DFT results

When a complex of an oxygen vacancy and silicon replacing lanthanum (V_O–Si_La) in hexagonal La₂O₃ (charge +3, at a 4-fold site of O, 6-fold site of O and a 4-fold site of O, C1 symmetry, local vibrational mode: the 2nd highest of 4) is calculated with RPBE at r2SCAN's lattice (remark: its lab check passed, but had no case like this), the harmonic wavenumber is 796 cm-1. We ran PBEsol on the band of the antisymmetric deformation of CH3 bonded to N (mixed with the umbrella of CH3 bonded to N; the 3rd highest in wavenumber of 3 such; one mode per cell) at the reacting site after the step SiMe3(NMe2) → SiMe3* + NMe2* on Ru(0001), with a quarter layer of O in hcp hollows (2×2) (1.0 nm² cell) (remark: such values missed their lab check in r2SCAN+rVV10; the product may have lower forms) and found that its harmonic wavenumber is 1245 cm-1. We ran rev-vdW-DF2 on the band of the skeletal bend at Si bonded to two C, N and O (mixed with the antisymmetric Hf-O stretch of O bonded to two Hf and Si; the higher in wavenumber of 2 such; one mode per cell) at the reacting site after the step SiMe2(NMe2)2 → SiMe2(NMe2)* + NMe2* on bare monoclinic HfO2(-111) (1.3 nm² cell) (remark: such values missed their lab check in r2SCAN+rVV10; the product may have lower forms; less sure, as it couples to atoms that were held) and found that its harmonic wavenumber is 473 cm-1. When a complex of a hydrogen interstitial and an arsenic vacancy (Hᵢ–V_As) in zinc-blende AlAs (#216) (charge 0, C2v symmetry, local vibrational mode: the 2nd highest of 7, a bend or wag of H across its bonds to Al and Al) is calculated with RPBE at r2SCAN's lattice (remark: the cell may be too small; may depend on the cell's size and k-points), the harmonic wavenumber is 671 cm-1.